r2SCAN+rVV10 run on CuInP2S6-type monolayer of CuBiP2Se6 at the transition state of uniform reversal with its dipole opposite to the polar form's, polarization up, applied field D/ε0 normal to the layer, positive upward, frozen atoms (remark: not checked against measurements) finished: energy relative to its polar form at -2 V/nm = 57.29 meV per 10-atom cell, energy relative to its polar form at -1 V/nm = 65.68 meV per 10-atom cell, energy relative to its polar form at -0.4 V/nm = 70.78 meV per 10-atom cell, energy relative to its polar form at 0 V/nm = 74.20 meV per 10-atom cell, energy relative to its polar form at 0.4 V/nm = 77.63 meV per 10-atom cell, energy relative to its polar form at 1 V/nm = 82.82 meV per 10-atom cell